Simulation summary

Crystal  Case  Functional  Result
pristine (0001) facet of Co  ordered monolayer of the alcohol C18H38O (R-OH → RO* + ½ H2, R = octadecyl), molecular coverage 5.44 nm⁻², 2 per periodic cell  rev-vdW-DF2  number of gauche bonds in the tails 0 per cell; mean number of bonds to the surface 3 per molecule; mean bond length from the molecule's O to the surface's Co 2.02 Å
pristine (111) facet of Pt  ordered monolayer of the alcohol C18H38O (R-OH → RO* + ½ H2, R = octadecyl), molecular coverage 3.75 nm⁻², 1 per periodic cell  rev-vdW-DF2  number of gauche bonds in the tails 0 per cell; mean number of bonds to the surface 1 per molecule; bond length from the molecule's O to the surface's Pt 2.00 Å
bare MgO(100)  ordered monolayer of the amine C4H11N (R-NH2 → RNH2*, R = butyl), 3.79 molecules per nm², 1 per cell  rev-vdW-DF2  number of gauche bonds in the tails 0 per cell; mean number of bonds to the surface 1 per molecule; bond length from the molecule's N to the surface's Mg 2.29 Å
bare (10-10)-oriented GaN surface  ordered monolayer of the carboxylic acid C9H18O2 (R-COOH → RCOO* + H*, R = octyl, H* on a surface anion), molecular coverage 2.43 nm⁻², 2 per periodic cell  rev-vdW-DF2  number of gauche bonds in the tails 0 per cell; mean number of bonds to the surface 2 per molecule; mean bond length from the molecule's O to the surface's Ga 1.99 Å